Within r2SCAN, Si$_{4}$CSn$_{2}$Ge (space group P1, no. 1) (Cm configuration, 33% heteroatomic pairs) is found to have a cell parameter a of 3.713 angstrom, a b lattice parameter of 6.947 angstrom, a c-axis lattice parameter of 6.737 angstrom, a density ρ of 4.375 g/cc and a mean nearest-neighbor separation of 2.241 angstrom.

Within PET-MAD-S 1.6 (machine-learned potential), Pd3Si4 (space group R-3m) (-1.2% biaxial strain in the (0001) plane) is found to have a strain energy per atom of 2.724 meV per atom and a mean in-plane normal stress in the tension-positive convention of -2.407 GPa.

Within r2SCAN, SnSi7 (space group P-4m2) (on the lattice of GeSi7) is found to have a bulk modulus B of 113 GPa.

Within HSE06, SnZr$_{2}$La (space group Cmcm, no. 63) is found to have a calculated band-gap energy of 0.00 eV.

Within PBEsol, ZrLaSbO$_{6}$ (space group P312, no. 149) is found to have a bulk modulus B of 135 GPa.

Zn$_{3}$Hg$_{2}$MgTe$_{6}$ (space group P3m1, no. 156) (-3.6% equibiaxial strain in (10$\bar{1}$0)) was studied in PBEsol (remark: doubtful: the gap is so narrow that the bands may be inverted), where its average electron effective mass equals 0.05 m_0.

PdVTa$_{4}$ (space group Amm2, no. 38) (+2% [100] uniaxial strain) was studied in SOGGA, where its cell volume per atom equals 16.3 Å³ per atom.

BaNb2O6 (space group Pmma) (-0.8% biaxial strain in the (010) plane) was studied in PBEsol, where its hole effective mass (harmonic mean over directions) equals 1.915 m_0, its strain energy per atom equals 2.065 meV per atom and its mean in-plane normal stress in the tension-positive convention equals -2.569 GPa.

Within r2SCAN, Sn$_{4}$Fe$_{3}$ (space group C2/m, no. 12) is found to have a calculated band-gap energy of 0.00 eV.

V$_{2}$TiSrO$_{8}$ (space group C2/m, no. 12) was studied in AK13, where its relative permittivity ε$_{r}$ (electronic contribution, averaged over directions) equals 4.073 and its long-wavelength refractive index n$_{∞}$ averaged over polarisation directions equals 2.018.

TiNb$_{2}$SiC$_{4}$ (space group P3m1, no. 156) was studied in r2SCAN+SOC, where its near-Fermi-level density of states (DOS, window half-width ≈ 0.2 eV) equals 0.448 states/eV per atom.

Within PBEsol, RuMn$_{7}$ (space group I4/mmm, no. 139) (constrained to the V$_{7}$Ru lattice) is found to have a near-Fermi-level density of states (DOS, window half-width ≈ 0.2 eV) of 2.124 states/eV per atom, a spin polarization near the Fermi level of 62.35 % and a maximum atom-resolved spin moment of 2.381 μB.